Computed values

PBEsol on r2SCAN geometries run on orthorhombic Ni₂Si (Pnma), Ga diffusion via vacancies, at a Ni lattice site with a paired Ni vacancy, cell axes ordered b < a < c, rich limits bounded by the pure elements or by spontaneously forming vacancies, no competing compounds included (remark: the same calculation in r2SCAN missed its lab check; diffusion in real samples may be far faster) finished: Q with thermal equilibrium vacancies (Ni-rich limit) = 2.34 eV, Q with thermal equilibrium vacancies (Si-rich limit) = 1.40 eV
PBE0-D3(BJ)//ωB97X-D3(BJ) run on gas-phase dissociation YH(tBu)2 → Y(tBu)2 + H (remark: not checked against measurements) finished: bond dissociation energy at 0 K = 2.92 eV
LAK on r2SCAN geometries run on crystalline AlAs (F-43m) containing 6.25 C_As impurities per hundred As sites (1.4×10²¹ cm⁻³), periodically doped with neutral impurities, r2SCAN cell parameters from before doping, excluding SOC (remark: not checked against measurements) finished: impurity scattering potential for holes (rms matrix element times cell volume) at q = 0.78 Å⁻¹ and 0.18 eV from the valence band edge = 60 eV Å³
r2SCAN+rVV10//rev-vdW-DF2 run on reaction Al(dmap)Cl* → AlCl* + dmap* on Al/Cu-terminated θ-CuAl2(101), dmap: 1-dimethylamino-2-propoxide (remark: this method puts whole depositions too far uphill) finished: energy of reaction with all species adsorbed separately = 0.82 eV
r2SCAN+rVV10 on r2SCAN geometries run on interstitial W in amorphous SiO₂, EF halfway between the valence and conduction band edges (remark: not checked against measurements; a learned potential made the glass; no lower charge was tried) finished: equilibrium charge state = 1 e
HSE06 run on near-interface V_Si for SiO₂ on polar-face 4H-SiC (model 3), 0.6 Å into 4H-SiC from interface 1, the Si face (0001) against SiO₂, site bonded to 3 C + 1 O (remark: one site in one model; the defect moves or rebonds away from this site; includes a wider rearrangement of the stack; its rebonding leaves an atom further out short of a bond; a broken-symmetry spin state; this method missed its lab check) finished: U_eff (q = +1) = 0.52 eV, U_eff (q = 0) = 0.57 eV
r2SCAN with a full core hole run on a-InGaZnO (In:Ga:Zn = 1:2:1), O atom (of those within 4 Å) whose 1s level changes most at an O vacancy (charge 0) (remark: such values missed their lab check; a learned potential made the glass; some sites include a lasting rearrangement of the glass) finished: ⟨E_onset⟩ of O K-edge XAS over the 4 sites bound to 1 In and 2 Ga (σ = 0.25 Mb, 1 eV smearing, energy scale set by the measured ZnO peak) = 532.13 eV, ⟨E_onset⟩ of the O K edge (mean of 9 sites coordinated to 1 In + 1 Ga + 1 Zn, σ_abs = 0.25 Mb, broadening 1 eV, aligned to exp. ZnO peak) = 531.82 eV, ⟨E_onset⟩ of the O K edge (mean of 3 sites coordinated to 1 In + 1 Ga + 2 Zn, σ_abs = 0.25 Mb, broadening 1 eV, aligned to exp. ZnO peak) = 531.88 eV, centre of gravity of the oxygen K-edge absorption spectrum over 528–548 eV, with 1 eV broadening and calibration to the measured peak of ZnO, averaged across 32 sites = 538.62 eV, O K-edge absorption centroid (528–548 eV, 1 eV broadening, calibrated to the measured ZnO peak, minimum over 32 sites) = 538.01 eV, highest O K-edge XAS centroid among 32 sites (528–548 eV window, 1 eV broadening, aligned to the experimental peak of ZnO) = 539.26 eV
HISS run on H_O (one H on an O site) in amorphous In-Ga-Mg oxide with In:Ga:Mg = 1:1:1 (remark: a learned potential made the glass; not checked against measurements) finished: site-to-site standard deviation of the minimum single-hop barrier from metal-bound H to a hydroxyl, q = +1 = 0.36 eV, lowest single-hop barrier, standard deviation over sites (q = +1, H moves among the metals) = 0.69 eV
HSE06 ΔSCF run on amorphous Al₂O₃/amorphous InGa₃Zn₂O₈ heterostructure, O atom (bonded to 3 Al at 1.77 to 1.86 Å; 3.3 Å from the defect's centre; 2.4 Å into the amorphous Al2O3 from the interface) at an O vacancy with added 2 H (charge +2; 0.9 Å into the amorphous InGa3Zn2O8 from the interface) in a stack (remark: atoms' shifts narrowly missed their lab check; one small model of the interface; includes a wider rearrangement of the stack) finished: O 1s BE shift (reference: mean peak position inside the amorphous Al₂O₃, defect absent) = 1.38 eV
r2SCAN-D4/SMD//B3LYP-D4 run on reaction in which aqueous H₂O₂ oxidizes the germanium–germanium bond of the Ge(GeH₃)(SiH₃)(OH)-GeH₃ cluster model for SiGe, microsolvated by 3 additional waters, 1 mol/L etchant, concerted oxidation (remark: this method missed its lab check; the change with temperature is unreliable; another saddle is lower in this method; a lower path may exist; ωB97M-V's barriers for Ge and SiGe are far above those from measured etch rates) finished: log10 k (Eyring, per bond, k in s⁻¹, 80 °C, 1 M etchant) = -4.7
r2SCAN run on indium gallium oxide (amorphous, 3 In per 1 Ga), O atom (bonded to 3 In; to 4 In without the defect; 3.32 Å from the defect) at interstitial H (charge -1; as a hydroxyl; nearest metals In at 2.5 Å, In at 2.5 Å, In at 2.8 Å, In at 3.0 Å and In at 3.3 Å) (remark: not checked against measurements; a learned potential made the glass; it may ionize in a larger cell; metals trap two of the electrons, and in HSE06 such forms are almost never as stable as charge +1; includes a lasting rearrangement of the glass; without the cell's charged background, about 0.2 eV higher per unit of positive charge; with the core hole its sign may differ) finished: initial-state contribution to the O 1s binding energy shift from the average over O atoms in the defect-free film = 0.13 eV, initial-state contribution to the O 1s binding energy shift, referenced to the same atom with no defect present = 0.20 eV
r2SCAN+rVV10 run on Si(100)-(2×1), with one NH2 and one H on each dimer, and every NH2 on the same side of the row, band of the Si-N stretch of NH2 bonded to Si (2 modes per cell) at the reacting site before the step N-H* + Hf(NEtMe)4 → N-Hf(NEtMe)3* + HNEtMe, 1.2 nm² cell (remark: not checked against measurements) finished: integrated IR absorption intensity per cell, polarised along the surface normal = 22 km/mol
RPBE//r2SCAN+rVV10 run on clean GaAs(111)B-(2×2) surface, neutral S atom on As's site, periodic surface cell, 1.66 nm² (remark: r2SCAN+rVV10 missed its lab check; includes a rearrangement of the surface) finished: ΔE_seg from layer 5 to an adatom position (negative values favour segregation) = 0.39 eV, ΔE(5 → 1, adatom-bearing site) for segregation between atomic layers (negative if favourable) = -0.31 eV
RPBE//r2SCAN+rVV10 run on SnF₄ (001) surface, reaction Sn(acnac)2* + 2 F* → Sn vacancy + SnF2(acnac)2(g) (acnac = 4-iminopent-2-en-2-olate) at a top Sn atom (originally bonded to 6 F), 1.65 nm^2 surface supercell (remark: not checked against measurements) finished: desorption energy of the etching product = 1.44 eV
r2SCAN run on cubic HfC (Fm3̄m), V_Hf–B complex (remark: not checked against measurements; the lone vacancy reconstructs, with host C displaced off the lattice sites) finished: common logarithm of the vacancy content per matrix atom that puts half of the B in B–vacancy complexes at 100 °C = -67.0, common logarithm of the vacancy content per matrix atom that puts half of the B in B–vacancy complexes at 400 °C = -37.1, common logarithm of the vacancy content per matrix atom that puts half of the B in B–vacancy complexes at 800 °C = -23.2
rev-vdW-DF2 on r2SCAN+rVV10 geometries run on amorphous Nb₂O₅ network, reaction Nb-O + HF → Nb-F + H-O of one molecule with one Nb-O bond, single typical site: bond length 1.9 Å, Nb under attack with 6 O neighbors, departing O with 3 Nb neighbors and angles to the bond of 106° and 131° (remark: not checked against measurements; a learned potential made the glass; other bonds change too; the search is unsure in glasses with a metal) finished: energy of the unreacted molecule adjacent to the bond vs. the isolated molecule and guest-free glass = -0.34 eV